{"compound": "bare TiN(100) modified by 2:1 O-for-N replacement (11.2/nm²)", "system": "recoil ejection of TiO from the surface, collective kick of the TiO unit (shared ligands in) along the surface normal, outward, 4 Ti–O and 2 O–Ti bonds to the surface, Ti at −0.44 Å relative to the highest atom, 0.71 nm² cell, 0 K", "method": "r²SCAN", "remark": "not checked against measurements", "single-point removal energy of neutral TiO with no geometry optimization [eV]": 11.25}
{"compound": "tetragonal SnO", "system": "In_Sn–V_O pair, charge +1, atom: In with 3 O at 2.28 to 2.41 Å, part of the defect", "method": "r²SCAN", "net Bader charge on In in the ground state [e]": 0.76}
{"compound": "c-Si", "system": "As_Si–Cl_i pair, spin-polarized, total moment 1 μB at charge state +1 and 0 μB at charge state 0, not the lowest-energy structure but a metastable one at charge state +1", "method": "HISS", "remark": "it has rearranged away from the named sites; one charge is never the lowest (negative U); this method missed its lab check", "(+/0) CTL above the VBM [eV]": 0.37, "(+/0) CTL below the CBM [eV]": 1.05}
{"compound": "m-ZrO2", "system": "Sr_Zr defect, spin-polarized, total moment 2 μB at charge state +2 and 1 μB at charge state +1, not the lowest-energy structure but a metastable one at charge state +1", "method": "HSE", "remark": "the same atoms are lower as another defect; the host itself traps this carrier about as well", "(2+/+) CTL above the VBM [eV]": 0.40, "(2+/+) CTL below the CBM [eV]": 4.89}
{"compound": "bare Ru(0001) surface", "system": "ordered monolayer of the thiol C6H5F9S (R-SH → RS* + ½ H2, R = 1H,1H,2H,2H-perfluorohexyl), molecular coverage 3.17 nm⁻², 2 per periodic cell", "method": "BEEF-vdW on rev-vdW-DF2 geometries", "remark": "this kind of calculation missed its lab check; such changes were mostly too negative", "work-function modification Δϕ due to the coating [eV]": 0.03}
{"compound": "wurtzite AlN", "space_group": "P63mc", "system": "Ir on Al's site, net spin 2 μB at charge -2 and 1 μB at charge -3, in a metastable form at charge -3", "method": "DD-r2SCAN", "remark": "the carrier changes its orbital on the way; from an extrapolated curve; such barriers missed their lab check, and real ones can be far lower", "classical electron-capture energy barrier from the crossing of the configuration-coordinate curves, initial charge -2 [eV]": 0.00}
{"compound": "β-Si3N4", "system": "S_N defect, N 2c site on the threefold axis, -1 charge state, free-carrier scattering neglected, defect concentration 1 × 10²⁰ cm⁻³, directionally averaged", "method": "PBEsol (partly with r2SCAN force constants) + T-matrix and Boltzmann transport", "remark": "the same calculation in r2SCAN missed its lab check on dopants that give free carriers; the defect's scattering is probably a little low; this method makes the pure crystal's conductivity far too high; a defect's relative effect may be much too large", "decrease in the lattice contribution to the thermal conductivity at room temperature [%]": 49}
{"compound": "HfZrO4", "space_group": "Pc", "system": "Y_Zr–H_i pair, polar orthorhombic phase, Hf and Zr in alternate (001) planes, charge +1, spin 1/2, about C1 symmetry, nucleus: O with 2 Hf at 2.10 to 2.15 Å, 1 O at 2.34 Å and 1 Y at 2.40 Å, with the most spin", "method": "DD-PBE0 on HSE06 geometries", "remark": "a lower, rearranged state exists", "¹⁷O A_iso [MHz]": -46.8, "anisotropic ¹⁷O hyperfine coupling constant b (A∥ = a + 2b) [MHz]": -91.7, "¹⁷O quadrupole coupling constant [MHz]": -9.81, "net spin within the atom's Voronoi cell [electrons]": 0.587}
{"compound": "adsorbate-free zinc-blende ZnS(110) surface", "system": "etch step CH3Cl(g) → CH3 (on 1 S) + Cl (on 1 Zn) (CH3Cl breaking its C-Cl bond), surface area of 1.22 nm² per cell", "method": "r2SCAN+rVV10", "r(Cl-C) at the TS, bond broken [Å]": 2.30, "ω_imag at the TS, lower bound on its absolute value [cm-1]": 408}
{"compound": "clean Mo(110) surface", "system": "band of the antisymmetric deformation of CH3 bonded to Mo and Si (mixed with the umbrella of CH3 bonded to N; the higher in wavenumber of 2 such; 2 modes per cell) at the reacting site after the step SiMe3(NMe2) → SiMe3* + NMe2*, in-plane cell area of 1.1 nm²", "method": "r2SCAN+rVV10", "remark": "the product may have lower forms", "portion of the band attributable to the stated motion [%]": 66}
{"compound": "monoclinic Ga2O3", "system": "Be_Ga–Sn_Ga pair, charge +1, spin 1/2, on the Ga site with 4 O at a mean 1.84 Å and the Ga site with 6 O at a mean 2.00 Å, about Cs symmetry, nucleus: O with 1 Be at 1.59 Å and 2 Ga at 1.83 to 1.94 Å, 2.68 Å from the atom with the most spin, mean of 2 alike", "method": "PBEsol on HSE06 geometries", "¹⁷O A_iso [MHz]": -4.25, "anisotropic ¹⁷O hyperfine coupling constant b (A∥ = a + 2b) [MHz]": -12.8, "¹⁷O quadrupole coupling constant [MHz]": 4.34, "net spin within the atom's Voronoi cell [electrons]": 0.082}
{"compound": "one Ir ad-atom on Ir(111) covered by 1.0 ML of pseudomorphic Cu", "method": "RPBE", "remark": "not checked against measurements; it's partly embedded in the top layer; the added element's arrangement is assumed", "Ea for hopping along the fast-diffusion direction [eV]": 0.458, "energy barrier for the exchange mechanism with a surface atom [eV]": 0.065}
{"compound": "[Ca(C4H5O6)(H2O)7]⁺ in aqueous solution", "system": "square antiprismatic, singlet, ligand bound by 1 carboxyl O, protonated at alcohol O ×2 and carboxyl O; ligand, in any protonation state: L-tartrate", "method": "ωB97M-V/SMD//B3LYP-D4 with no outer waters", "HOMO energy [eV]": -10.172, "orbital energy of the possibly diffuse LUMO [eV]": 0.407, "solvation free energy (continuum model) [kJ mol⁻¹]": -421.4, "magnitude of the dipole moment with the center of mass as origin [D]": 25.09}
{"compound": "ZrSiO4", "space_group": "I41/amd", "system": "Cu on Si's site", "method": "r²SCAN", "remark": "the spin is unsure", "on-site magnetic moment of Cu in the -2 charge state, integrated over the PAW sphere [Bohr magnetons]": 0.67}
{"compound": "bimolecular gas-phase exchange Ga(C2H5)3 + In(CH3)3 → Ga(C2H5)2(CH3) + In(C2H5)(CH3)2", "method": "PBE0-D3(BJ) on a saddle from the learned potential OrbMol-v2", "remark": "not checked against measurements; DFT didn't confirm this saddle", "electronic energy of the singlet transition state relative to the separated reactants [kJ mol⁻¹]": -43.4}
{"compound": "substitutional F at the O site in a-InGaZnO with In:Ga:Zn = 10:1:1", "system": "O site originally coordinated by two Ga (1.86, 1.87 Å) and one Zn (1.97 Å), Fermi level at the CBM, referenced to ½F2 and ½O2", "method": "HSE06 (relaxed in HSE06)", "remark": "a learned potential made the glass; not checked against measurements; one site in one model; includes a lasting rearrangement of the glass", "defect formation energy E^f[X^q] for q = +1 [eV]": -1.73}